DFT results

crystal & symmetry & system & method & remark & N$_{p}$↑ − N$_{p}$↓ in the atom's PAW sphere [electrons] \\
\hline
monoclinic ZrO2 & P21/c & Tc on Zr's site, charge +1, spin 1, about C1 symmetry, nucleus: O with 1 Tc at 1.92 Å and 2 Zr at 2.16 to 2.23 Å, 1.92 Å from the atom with the most spin & HSE06 & - & 0.050 \\
gallium nitride & - & In at the Ga position paired with Cd at the Ga position, charge 0, spin 1/2, about Cs symmetry, nucleus: N with 3 Ga at 1.94 to 1.95 Å and 1 Cd at 2.25 Å, with the most spin & HSE06 & - & 0.364 \\
theta-alumina & C2/m, No. 12 & Mg at the Al position paired with Mg at the Al position, charge +1, spin 3/2, on the Al site with 4 O at a mean 1.77 Å and the Al site with 6 O at a mean 1.93 Å, about C1 symmetry, nucleus: O with 2 Al at 1.82 to 1.92 Å and 1 Mg at 1.93 Å, 3.1 Å from the atom with the most spin & HSE06 & - & 0.552 \\
HfO2 & Pca21 & La on Hf's site, charge +2, spin 3/2, about C1 symmetry, nucleus: O with 2 Hf at 2.09 to 2.10 Å, 1 O at 2.26 Å and 1 La at 2.44 Å, 4.39 Å from the atom with the most spin & HSE06 & a lower, rearranged state exists; the ground state is unsure; the defect's images may have set the spin's place; the electron may be partly the host's own & 0.389 \\
HfZrO4 & Pc & Al on Zr's site next to La on Hf's site, polar orthorhombic phase, Hf and Zr in alternate (001) planes, charge -1, spin 1/2, about C1 symmetry, nucleus: O with 1 Al at 1.88 Å, 1 Hf at 2.11 Å, 1 O at 2.11 Å and 1 La at 2.49 Å, with the most spin & HSE06 & this charge is never the stable one & 0.418 \\
rutile GeO2 & P42/mnm & Pt on Ge's site, charge +1, spin 1/2, about D2h symmetry, nucleus: O with 2 Ge at 1.88 to 1.93 Å and 1 Pt at 1.95 Å, 1.95 Å from the atom with the most spin, mean of 4 alike & HSE06 & - & 0.043 \\
cubic yttrium oxide & Ia-3, No. 206 & Si at the Y position paired with Ca at the Y position, charge -1, spin 1/2, on the Y site with 6 O at a mean 2.28 Å and the Y site with 6 O at a mean 2.28 Å, about C1 symmetry, nucleus: O with 1 Si at 1.66 Å and 3 Y at 2.52 to 2.68 Å, 2.66 Å from the atom with the most spin & HSE06 & this charge is never the stable one & 0.007 \\
zinc oxide & - & S at the O position paired with Li at the Zn position, charge 0, spin 1/2, about Cs symmetry, nucleus: O with 4 Zn at 1.95 to 1.99 Å, 3.29 Å from the atom with the most spin, mean of 2 alike & HSE06 & this charge is never the stable one & 0.021 \\